First-principles data

bare (0001) surface of α-Al2O3, Ga atom (bonded to 3 C, and to O of the surface) of intact adsorbed GaMe3, adsorbate coverage of 0.73 per nm²; HSE06 ΔSCF on r2SCAN+rVV10 geometries (remark: not checked against measurements; at best metastable, as a reacted form is lower); Ga 2p3/2 binding energy shift relative to Ga bonded to 3 C in gas-phase trimethylgallium: -0.45 eV
bare TiN(100), reaction Mo(NMe2)4 → C8H23MoN4* + H* (by C-H scission, on the surface's metal atoms; Mo(NMe2)4 = tetrakis(dimethylamido)molybdenum) at a full inhibitor layer of aniline (bound by aniline → C6H6N* + ½ H2; 4.5 per nm²), 1.78 nm² cell; optB88-vdW//r2SCAN+rVV10 (remark: not checked against measurements; from a constrained structure, not a true saddle; the inhibitors move aside, over an unknown barrier); saddle-point energy relative to the isolated reactants: 3.48 eV; change in transition-state energy on inhibition, inhibited minus uninhibited, most favourable site on each surface: 6.15 eV
amorphous In-Ga-Zn oxide (In:Ga:Zn = 4:1:1), O atom (bonded to 3 In and 1 Ga; 3.99 Å from the defect) at interstitial H (charge -1; as a hydroxyl; nearest metals In at 2.4 Å, In at 2.5 Å, In at 2.8 Å, In at 2.9 Å and In at 2.9 Å); HSE06 on r2SCAN geometries (remark: such values missed their lab check; a learned potential made the glass; it may ionize in a larger cell; metals trap two of the electrons, and in HSE06 such forms are almost never as stable as charge +1; includes a lasting rearrangement of the glass); ¹⁷O quadrupole coupling C_Q (eQV_zz/h): 2.34 MHz
clean (0001) surface of ruthenium, reaction SiMe3(NMe2) → C5H14NSi* + H* (by C-H scission; SiMe3(NMe2) = (dimethylamino)trimethylsilane), surface cell area 1.01 nm²; RPBE//r2SCAN+rVV10 (remark: not checked against measurements); ΔE_rxn (separated reactants → adsorbed products, surface annealed): 0.30 eV
an isolated pair of neutral Sr and Ta atoms, lowest electronic state found, relative to the separate atoms; scalar-relativistic r2SCAN (remark: not checked against measurements); energy relative to the separated atoms at R = 0.35 Å: 9394.9 eV; energy relative to the separated atoms at R = 0.4 Å: 6438.8 eV; energy relative to the separated atoms at R = 0.45 Å: 4540.8 eV; energy relative to the separated atoms at R = 0.5 Å: 3236.5 eV; energy relative to the separated atoms at R = 0.6 Å: 1692.3 eV; energy relative to the separated atoms at R = 0.7 Å: 957.6 eV
single Co adatom on Co(0001) at −3% biaxial strain; transition-state theory on RPBE (remark: not checked against measurements; only a scale, as the barrier is under 3 kT); hop frequency per pathway in the easiest direction at 250 °C: 2.2e+11 s⁻¹; hop frequency per pathway in the easiest direction at 400 °C: 3.7e+11 s⁻¹
amorphous InGaZnO4, Ga atom (neighbours O at 1.84, 1.85, 1.86 and 1.88 Å; nearest metal Zn at 3.12 Å; 4.6 Å from the defect) at an O vacancy (charge +1; the missing O was bonded to 1 In and 3 Zn; nearest metals Zn at 1.9 Å, Zn at 2.0 Å, In at 2.2 Å, Zn at 2.4 Å and Ga at 3.4 Å); r²SCAN (remark: not checked against measurements; a learned potential made the glass; it may ionize in a larger cell; this method's Ga and In couplings were 30 to 70% too small in two measured radicals; the isotropic part lacks core polarization; this form is never the stable one in HSE06); Fermi contact term of the ⁶⁹Ga nucleus: 139 MHz; ⁶⁹Ga principal HFCC (smallest in magnitude): 136 MHz; intermediate-magnitude principal value of the ⁶⁹Ga hyperfine tensor: 137 MHz; ⁶⁹Ga hyperfine principal value (largest in magnitude): 144 MHz
monoclinic (P21/c) Hf0.5Zr0.5O2 with Si on 18.8% of the cation sites, stress-free, one quasi-random Hf13Zr13Si6O64 cell; r2SCAN+rVV10 (remark: the monoclinic phase is strongly distorted); average Z*_Born(Si): 4.07 e; average Z*_Born(Hf): 5.12 e; average Z*_Born(Zr): 5.18 e; average Z*_Born(O): -2.47 e
gas-phase dissociative ionization e⁻ + AlH2Et → AlHEt + H⁺ + 2 e⁻; PBE0-D3(BJ)//ωB97X-D3(BJ) (remark: not checked against measurements); thermochemical threshold E_th(0 K): 17.01 eV
free-standing (001) slab of tetragonal (P42/nmc) HfO2 with 4 cation layers, (a, b, c) = (3.6, 3.6, 5.2) Å for indexing, 2:1 F-for-O exchange on both faces, 2 O replaced per face per 25 Å² cell; r2SCAN+rVV10 (remark: not checked against measurements; the film left that phase as it relaxed, and what it became depends on the search); ECN of cation layer 1 from each surface, averaged over the two sides: 7.65; ECN of cation layer 2 from each surface, averaged over the two sides: 6.9
a-HfO2/a-SiO2 stack, Hf atom (bonded to 1 H at 1.96 Å and 6 O at 2.00 to 2.42 Å; bonded to the added H; 0.4 Å into the amorphous HfO2 from the interface) at interstitial H (charge -1; 0.9 Å into the amorphous SiO2 from the interface) in a stack; PBEsol ΔSCF on HSE06 geometries (remark: atoms' shifts narrowly missed their lab check; one small model of the interface; the frozen core made Hf's shifts 21% too large in test molecules); final-state (screening) contribution to the Hf 4f binding energy shift relative to the same atom in the defect-free structure: -0.14 eV
amorphous mixed oxide of indium, gallium and zinc in the atomic proportions 1:3:2, O atom (bonded to 2 Ga and 1 Zn at 1.83 to 2.03 Å) (the lower in coupling of 2 such), defect-free quenched configuration #1; LAK on r2SCAN geometries (remark: such values missed their lab check; a learned potential made the glass); ¹⁷O quadrupole coupling C_Q (eQV_zz/h): 4.75 MHz
CoSi2 (space group Fm-3m), free-standing 3.07 nm thick (111) film, 30 atomic layers, both faces Si-terminated and cut 0.77 Å above the next Co layer, with 8.2 N atoms/nm² adsorbed in an ordered layer on the top face, 300 K, current along [1-21]; r²SCAN (remark: not checked against measurements; the adsorbed layer is unstable against desorbing as molecules); ballistic conductance per unit width at E − E_F = -0.2 eV: 30.3 G₀/nm; ballistic conductance per unit width at E − E_F = -0.1 eV: 28.9 G₀/nm; ballistic conductance per unit width at E − E_F = +0.1 eV: 26.5 G₀/nm; ballistic conductance per unit width at E − E_F = +0.2 eV: 24.6 G₀/nm
cubic AlP, Ge on the Al site, [defect] = 1×10²⁰ cm⁻³, q = +1, ignoring scattering from mobile carriers; r2SCAN + T-matrix and Boltzmann transport (remark: this method missed its lab check on dopants that give free carriers; the defect's scattering is probably a little low); κ_L (300 K, defect IFC perturbation only): 94.8 W/(m K)
Ag (space group Fm-3m); PBEsol + non-self-consistent spin-orbit coupling on rescaled r2SCAN geometries (remark: not checked against measurements); bulk ballistic conductance per unit area along [100] at 300 K: 0.870 ×10¹⁵ S/m²
orthorhombic antipolar Hf0.5Zr0.5O2 (space group No. 61, Pbca) containing cerium on 6.25% of its cation sites, +1% biaxial strain relative to the polar phase's (001) plane, lowest-energy orientation for this phase, one Hf15Zr15Ce2O64 SQS cell; r²SCAN (remark: not checked against measurements); minimum pseudocubic lattice parameter: 5.017 angstrom; length of the middle pseudocubic axis: 5.129 angstrom; long-axis lattice parameter of the pseudocubic cell: 5.339 angstrom
Al/Ru-terminated RuAl(110) with one Al atom 2.1 Å below the surface replaced by As; rev-vdW-DF2 (remark: this method missed its lab check on pure metals); reaction energy of As-for-Al substitution by AsH3 gas, with 3/2 H2(g) and solid Al as by-products: -0.18 eV; E_seg (vs. equivalent site 4.2 Å deep, negative when this site is preferred): 0.03 eV
Br⁺ fragment ion production via e⁻ + IrOBr2 → IrOBr + Br⁺ + 2e⁻ in the gas phase; B2GP-PLYP-D3(BJ)//ωB97X-D3(BJ) (remark: not checked against measurements; includes a large, rough spin-orbit shift); thermochemical threshold E_th(0 K): 14.26 eV
gas-phase reaction MgEt2 → MgHEt + C2H4; ωB97M-V//PBE0-D3(BJ) (remark: not checked against measurements); ΔH‡ (298 K), one step: 136.5 kJ mol⁻¹; single-step barrier height in Gibbs free energy at 298 K and 1 bar: 140 kJ mol⁻¹; single-step barrier height in Gibbs free energy at 500 K and 1 bar: 142 kJ mol⁻¹; single-step barrier height in Gibbs free energy at 700 K and 1 bar: 144 kJ mol⁻¹
bond scission in SiH2Cl2* yielding SiHCl2* + H* on Si-terminated HfSi(210) (axes chosen so that b < c < a); harmonic transition-state theory on r2SCAN+rVV10//rev-vdW-DF2 (remark: the same calculation in rev-vdW-DF2 missed its lab check on barriers; it probably has a faster way to split); log10(k_f/s⁻¹) at 200 °C: 11.4; log10(k_f/s⁻¹) at 300 °C: 11.7; log10(k_f/s⁻¹) at 400 °C: 11.9; 300 °C reverse rate constant per site at unit coverages, log10(k/s⁻¹): 10.1; log10 of the probability of reaction per surface impingement from the gas at 300 °C: 0.0
second transition state for Si-N bond cleavage in the silicon nitride cluster model Si(NH2)2F-NHSiH3 by H3PO4 in water, 4 further explicit waters, etchant at 1 mol/L, associative path; at this point: 2 H transfers; ωB97M-V/SMD//B3LYP-D4; Wiberg bond index (WBI) for the Si-N bond to the departing group: 0.77; intrinsic atomic orbital partial charge on the central silicon atom: 1.82 e; IAO charge on the leaving N: -1.16 e
one Sc atom on free-standing monolayer 1H-WSe2 with one W vacancy; RPBE on r2SCAN+rVV10 geometries (remark: not checked against measurements; leaving the opening costs more); penetration barrier through the sheet from the most stable site: 4.43 eV
3C-SiC (space group F-43m), K on C's site; r2SCAN with HSE06 band edges (remark: may be too deep; only probably shallow); (+1/0) defect level above the top of the valence band: 2.15 eV; donor ionization energy (+1/0): 0.07 eV
S substituting for Cu at the coincidence interface of Al-terminated θ-CuAl2(001) with Ti(0001), one solute atom per 1.08 nm², matched at 3:15 surface cells, rotated by 15°, Ti strained by 0.1% and -3.6%; r²SCAN (remark: not checked against measurements; an idealized interface, with no sites tried inside the Ti; the partner has distorted; the host has moments that may be an artifact; the interface was relaxed in a higher electronic state; the solute relaxes over 1 Å off that site); ΔE_seg for the lowest-energy segregation site, bulk CuAl2 substitutional reference (negative = attractive): -2.33 eV
Al (space group Fm-3m), substitutional-interstitial Ti-B pair (Ti on the Al site), periodic simulation cell of 108 sites; PBEsol on rescaled r2SCAN geometries (remark: not checked against measurements; takes r2SCAN's k-mesh correction, which is too large for this functional; the interaction reaches far, so further shells and periodic images may matter; only an order of magnitude, with no vibrational entropy); common logarithm of the equilibrium pair formation constant at 100 °C (pairs over the product of unbound solutes, each normalised per host atom, at infinite dilution): 4.2; common logarithm of the equilibrium pair formation constant at 400 °C (pairs over the product of unbound solutes, each normalised per host atom, at infinite dilution): 2.7
LaPd (space group Cmcm); r²SCAN (remark: not checked against measurements); open Fermi surface sheets as a percentage of total Fermi surface area: 97 %; fraction of the total Fermi surface area in closed electron pockets: 3 %
amorphous indium-zinc oxide (1:5 In:Zn), Zn atom (with a share of the trapped electrons; neighbours O at 1.98, 2.00 and 2.13 Å; nearest metal Zn at 2.56 Å; 1.74 Å from the defect) at an O vacancy (charge 0; the missing O was bonded to 4 Zn; nearest metals Zn at 1.7 Å, Zn at 1.9 Å, Zn at 2.1 Å, Zn at 2.8 Å and Zn at 2.9 Å); LAK on r2SCAN geometries (remark: such values missed their lab check; a learned potential made the glass; it may ionize in a larger cell); C_Q (e²qQ/h) of ⁶⁷Zn: 10.9 MHz; asymmetry parameter η of the electric field gradient tensor: 0.13
aqueous conversion of [Co(C3H4N2)2(H2O)4]²⁺ (octahedral, quartet, ligand bound by 2 ring N, protonated at ring N ×2) to [Co(C3H4N2)2(H2O)2]²⁺ (tetrahedral, quartet, ligand bound by 2 ring N, protonated at ring N ×2), balanced by liquid water; ligand, in any protonation state: imidazole; ωB97M-V/SMD//B3LYP-D4 with no outer waters (remark: not checked against measurements); ΔG° at 25 °C: 24.7 kJ mol⁻¹
free pair of neutral molybdenum and bismuth atoms, lowest state found, impact parameter b = 0, vs. E_cm; scalar-relativistic Hartree-Fock (remark: not checked against measurements; lacks spin-orbit coupling, which matters here); r_min at 3 eV: 2.204 angstrom; r_min at 10 eV: 1.916 angstrom; r_min at 30 eV: 1.620 angstrom; r_min at 100 eV: 1.292 angstrom
gas-phase dissociation Hf(OMe)3 → Hf(OMe)2 + OCH3; PBE0-D3(BJ)//ωB97X-D3(BJ) (remark: not checked against measurements); bond dissociation energy (BDE) at 0 K: 4.84 eV
AlRh (space group Pm-3m), (110) APB, fault vector 1/2[1-11], laterally relaxed away from the ideal geometry, at 3% compression along the fault normal, work against the constant normal stress included; r²SCAN (remark: this method missed its lab check); fault energy per unit area: 978 mJ/m²
wurtzite AlN with Sc on 33.3% of the cation sites, (0001) film at 0% biaxial strain, one quasi-random Al32Sc16N48 cell, single domain; GGA-PBEsol (remark: not checked against measurements); piezoelectric coefficient e33: 2.69 C/m2; piezoelectric coefficient e31: -0.78 C/m2; piezoelectric coefficient e15: -0.25 C/m2; effective thin-film piezoelectric coefficient e31,f: -2.71 C/m2